We ran r²SCAN on r²SCAN+rVV10 geometries on intact adsorbed MgCp2 on α-cristobalite SiO2(101) with 4.9 single silanols per nm² (coverage 0.61 per nm²) (remark: partly dissociated, with a bond stretched by over 18%) and found that its vacuum level (VL) shift due to the adsorbate, referenced to the adsorbate-free surface is -0.03 eV.
When reacted MeSO3H (split into CH3O3S (with no bond to the surface) and H (on O)) on hydroxylated α-Al2O3(0001), with 15.3 bridging OH per nm² (coverage 0.73 per nm²) is calculated with r²SCAN on r²SCAN+rVV10 geometries (remark: other products may be lower), the vacuum level (VL) shift due to the adsorbate, referenced to the adsorbate-free surface is 0.36 eV.
We ran r²SCAN on r²SCAN+rVV10 geometries on intact adsorbed pyridine on p(2×2) asymmetric-dimer reconstruction of clean Si(100) (adsorbate coverage of 0.85 per nm²) and found that its vacuum level (VL) shift due to the adsorbate, referenced to the adsorbate-free surface is -1.37 eV.
We ran r²SCAN on r²SCAN+rVV10 geometries on the adsorbed product of the step O-H* + MoO2Cl2 → O-MoO2Cl* + HCl on hydroxylated m-HfO2(-111) with terminal and bridging OH coverages of 2.3 and 2.3 nm⁻² (adsorbate coverage of 0.76 per nm²) (remark: the product may have lower forms) and found that its vacuum level (VL) shift due to the adsorbate, referenced to the adsorbate-free surface is 0.30 eV.